Computed values

We ran r2SCAN with HSE06 band edges + a polaron self-interaction correction on B on Sc's site in cubic Sc2O3 (Ia-3) (on the 24d site with 6 O neighbours at a mean 2.12 Å) and found that its zero-phonon line for electron capture in charge state +1 is 4.44 eV, its reorganisation energy λ for electron capture by a centre of charge +1 is 1.07 eV, its average vibrational quantum for electron capture by a centre of charge +1 is 61 meV, its lower bound on the Huang–Rhys factor S for electron capture in charge state +1 is 17.5, its classical electron capture barrier for charge state +1 is 2.65 eV and its PL band width W(300 K) for electron capture by the +1 state is 0.66 eV.